First-principles data

Calculations on Si on Sr's site in Aurivillius-phase SrBi2Ta2O9 [Cmc21] with r²SCAN yield a distance from the Si atom to its nearest neighbour, O (charge +2) of 1.65 Å, a displacement of the Si atom from the lattice site (charge +2) of 1.04 Å, a distance from the Si atom to its nearest neighbour, O (charge 0) of 1.77 Å and a displacement of the Si atom from the lattice site (charge 0) of 0.81 Å.